| compound | system | theory | remark | result |
|---|---|---|---|---|
| β-Si3N4(0001) with 6.0 NH2 and 6.0 NH per nm² | C atom (in a molecule with no bond to the surface; bonded to N and 3 C) of intact adsorbed Ta(NtBu)(NEt2)3, coverage 0.67 per nm² | HSE06 ΔSCF on r2SCAN+rVV10 geometries | its lab check passed, but had no case like this | BE(C 1s) relative to E_vac of the surface prior to adsorption (single-line experimental calibration) 290.15 eV |
| amorphous HfO2 with 6.7 OH per nm² | C atom (in C4H13HfN2O; bonded to 3 H and N; one of 4 alike) of the adsorbed product of the step O-Hf(NMe2)3* + H2O → O-Hf(NMe2)2(OH)* + HNMe2 (earlier: Hf(NMe2)4 binds at O-H and loses NMe2 as HNMe2), coverage 0.84 per nm² | PBEsol ΔSCF on r2SCAN+rVV10 geometries | its lab check passed, but had no case like this; one small patch, and a learned potential made the glass; the product may have lower forms | BE(C 1s) relative to E_vac of the surface prior to adsorption (single-line experimental calibration) 289.92 eV |
| hydroxylated wurtzite ZnO(0001) surface with 5.6 OH per nm² in bridge sites | C atom (in C9H17N2Zr; bonded to 3 H and N; one of 4 alike) of the adsorbed product of the step O-H* + ZrCp(NMe2)3 → O-Zr(C5H5)(NMe2)2* + HNMe2, adsorbed at an areal density of 0.92/nm² | PBEsol ΔSCF on r2SCAN+rVV10 geometries | its lab check passed, but had no case like this; the slab has an unscreened polarization field; the slab's own field lowers the top's lines by roughly 0.2 eV against the substrate's; the product may have lower forms | BE(C 1s) relative to E_vac of the surface prior to adsorption (single-line experimental calibration) 288.20 eV |
| hydroxylated β-Ga₂O₃(010) at a terminal OH coverage of 5.8 nm⁻² and a bridging OH coverage of 5.8 nm⁻² | C atom (in C4H10AlO; bonded to 3 H and C; one of 2 alike) of the adsorbed product of the step O-H* + AlMe2(OiPr) → O-AlMe(OiPr)* + CH4, adsorbed at an areal density of 0.73/nm² | PBEsol ΔSCF on r2SCAN+rVV10 geometries | its lab check passed, but had no case like this; the product may have lower forms | BE(C 1s) relative to E_vac of the surface prior to adsorption (single-line experimental calibration) 289.67 eV |
| α-cristobalite SiO2(101) with 4.9 single silanols per nm² | C atom (in CH4Al; bonded to 3 H and Al) of the adsorbed product of the step O-AlMe(OiPr)* → O-AlHMe* + Me2C=O (earlier: AlMe2(OiPr) monomer binds at O-H and loses Me as CH4), coverage 0.61 per nm² | PBEsol ΔSCF on r2SCAN+rVV10 geometries | its lab check passed, but had no case like this; the product may have lower forms | BE(C 1s) relative to E_vac of the surface prior to adsorption (single-line experimental calibration) 289.02 eV |
| clean (001)-oriented C54 TiSi₂ surface | C atom (bonded to H, 2 C and Ru, and to Ti of the surface) of intact adsorbed RuCp2, adsorbed at an areal density of 0.64/nm² | r2SCAN ΔSCF on r2SCAN+rVV10 geometries | its lab check passed, but had no case like this; the thin slab distorts; the surface is metastable, as it has a lower form; partly dissociated, with a bond stretched by over 18%; a bond of the surface opens | E_B(C 1s) (E_F = 0, calibrated to one experimental line) 284.40 eV |
| clean W(110) | C atom (bonded to 2 H and 2 C; C-C 1.51 to 1.52 Å) of intact adsorbed BuSH, adsorbed at an areal density of 0.88/nm² | r2SCAN ΔSCF on r2SCAN+rVV10 geometries | its lab check passed, but had no case like this; at best metastable, as a reacted form is lower | E_B(C 1s) (E_F = 0, calibrated to one experimental line) 284.91 eV |
| hydroxylated monoclinic ZrO2(-111), with 4.5 bridging OH per nm² | C atom (in C7H12NZr; bonded to 3 H and N; one of 2 alike) of the adsorbed product of the step O-Zr(C5H5)(NMe2)2* → O-ZrH(C5H5)(NMe2)* + MeN=CH2 (earlier: ZrCp(NMe2)3 binds at O-H and loses NMe2 as HNMe2), coverage 0.75 per nm² | r2SCAN ΔSCF on r2SCAN+rVV10 geometries | its lab check passed, but had no case like this; the product may have lower forms | BE(C 1s) relative to E_vac of the surface prior to adsorption (single-line experimental calibration) 290.07 eV |
| Ge(100)-(2×1) with every dimer capped by one OH and one H, the OH groups aligned on one side of the row | C atom (in C8H25HfN4; bonded to 3 H and N; C-N 1.48 Å; one of 4 alike) of reacted Hf(NMe2)4 (turned into C8H26HfN4O (with H2O from the slab, on Ge and O)), adsorbed at an areal density of 0.78/nm² | HSE06 ΔSCF on r2SCAN+rVV10 geometries | its lab check passed, but had no case like this; other products may be lower | BE(C 1s) relative to E_vac of the surface prior to adsorption (single-line experimental calibration) 289.94 eV |
| H_fcc/Ru(0001) at θ_H = 1 | C atom (bonded to 2 H, C and Si) of intact adsorbed (3-aminopropyl)triethoxysilane, adsorbed at an areal density of 0.63/nm² | r2SCAN ΔSCF on r2SCAN+rVV10 geometries | its lab check passed, but had no case like this; at best metastable, as a reacted form is lower; the hole is probably overscreened in this small cell | E_B(C 1s) (E_F = 0, calibrated to one experimental line) 284.55 eV |
| bare α-Al2O3(1-102) | C atom (bonded to 3 H and C) of intact adsorbed EtOH, coverage 0.82 per nm² | HSE06 ΔSCF on r2SCAN+rVV10 geometries | - | BE(C 1s) relative to E_vac of the surface prior to adsorption (single-line experimental calibration) 290.58 eV |
| Ir(111) surface with a 1/4 ML (2×2) oxygen overlayer in fcc hollow sites | C atom (bonded to 3 H and Si; one of 3 alike) of intact adsorbed SiMe3(OH), adsorbed at an areal density of 0.98/nm² | r2SCAN ΔSCF on r2SCAN+rVV10 geometries | its lab check passed, but had no case like this | E_B(C 1s) (E_F = 0, calibrated to one experimental line) 283.68 eV |